Calculated properties

Calculations on KAgTe (space group P63/mmc) with r2SCAN+rVV10 yield a rms displacement at 298 K (K, c) of 0.136 Å, a rms displacement at 298 K (K, perpendicular to c) of 0.150 Å, a rms displacement at 298 K (Ag, c) of 0.178 Å, a rms displacement at 298 K (Ag, perpendicular to c) of 0.125 Å, a rms displacement at 298 K (Te, c) of 0.167 Å and a rms displacement at 298 K (Te, perpendicular to c) of 0.106 Å.
With r2SCAN meta-GGA, we obtain for SrPb₂O₂Se (space group No. 11) a rms displacement at 298 K (Sr, a) of 0.114 Å, a rms displacement at 298 K (Sr, b) of 0.113 Å, a rms displacement at 298 K (Sr, c) of 0.110 Å, a rms displacement at 298 K (Pb, a) of 0.113 Å, a rms displacement at 298 K (Pb, b) of 0.100 Å and a rms displacement at 298 K (Pb, c) of 0.134 Å.